Simulation summary

Q: What does DFT-HSE06 give for amorphous In-Ga-Sn-Zn oxide (In:Ga:Sn:Zn = 2:1:1:2) (remark: a learned potential made the glass; not checked against measurements)?
A: The ⟨m_e*⟩ is 0.237 mₑ.